Benchmark for Ca3Hg2 (P4/mbm)

Lattice constant a: expt.: 8.476 Å (U3Si2 type) | calculated: DFT-PBE 8.546 Å; DFT-PBEsol 8.367 Å
Formation energy: expt.: -239 kJ/mol, or -0.496 eV/atom (formation enthalpy, 298 K, Knudsen effusion mass spectrometry) | calculated: SevenNet-l3i5 (machine-learned potential) -0.469 eV/atom; DFT-PBE -0.481 eV/atom; AM05 -0.61 eV/atom; r2SCAN+rVV10 -0.512 eV/atom; DFT-PBEsol -0.523 eV/atom; PET-OMAD-S (machine-learned potential) -0.519 eV/atom; DFT-r2SCAN -0.512 eV/atom
Lattice constant c: expt.: 4.197 Å (U3Si2 type) | calculated: DFT-PBEsol 4.167 Å; DFT-PBE 4.231 Å